Computed values

We ran hybrid DFT (HSE06) on potassium lead chloride (#14) (remark: it relaxed far from the starting structure; the highest polar mode's) and found that its TO(Γ) frequency is 214 cm-1.
We ran PBE+D3 on normal spinel magnesium aluminate (remark: the highest polar mode's) and found that its TO(Γ) frequency is 663 cm-1.
We ran RPBE on chalcopyrite silver thiogallate (#122) (remark: the highest polar mode's) and found that its TO(Γ) frequency is 321 cm-1.
When ilmenite magnesium titanate is calculated with HSE06+D3 (remark: the highest polar mode's), the TO(Γ) frequency is 742 cm-1.
Experimentally, LiH (Fm-3m) has a zone-centre TO phonon of 584 cm⁻¹ (table mostly at 300 K). We ran PET-OMat, harmonic, on a structure that the potential relaxed and DFT didn't on lithium hydride (#225) and found that its TO(Γ) frequency is 604 cm-1.
When thulium phosphate (#141) is calculated with DFT-PBE (remark: the highest polar mode's), the TO(Γ) frequency is 1018 cm-1.
When ZrSnS$_3$ (#62) is calculated with r2SCAN0 (remark: the highest polar mode's), the TO(Γ) frequency is 347 cm-1.
Experimentally, BaF2 (Fm-3m) has a zone-centre TO phonon of 193 cm⁻¹ (fluorite, 100 K). When cubic barium fluoride is calculated with PBE0, the TO(Γ) frequency is 174 cm-1.
We ran BLYP on titanium trisulfide (#11) (remark: it relaxed far from the starting structure; the highest polar mode's) and found that its TO(Γ) frequency is 529 cm-1.
In the lab, InSb (F-43m) shows a zone-centre TO phonon of 185 cm⁻¹ (zincblende, k = 0). We ran PBE+D3 on zincblende indium antimonide and found that its TO(Γ) frequency is 174 cm-1.
When cuprous chromite (#166) is calculated with B3LYP (remark: the highest polar mode's), the TO(Γ) frequency is 666 cm-1.
We ran r2SCANh on rutile zinc fluoride (remark: the highest polar mode's) and found that its TO(Γ) frequency is 392 cm-1.